DFT results

Calculations on a freestanding HfO<sub>2</sub> membrane with (100) faces and 6 cation layers, derived from the polar oIII polymorph (Pca2_1) (polar axis along c, 1×2 supercell, clean surfaces, 1 Mg substituting for Hf in the outermost cation layer, 1 O vacancy, both per 51 Å² supercell) with LDA on r²SCAN+rVV10 geometries (remark: not checked against measurements; the doped film is only metastable) yield an E<sub>sol</sub>, Mg from rock-salt MgO, monoclinic HfO<sub>2</sub> given off of 0.040 eV per Mg and a change in the vacuum level difference across the slab relative to the undoped slab (surface closer to the dopants minus surface farther away) of -0.03 eV.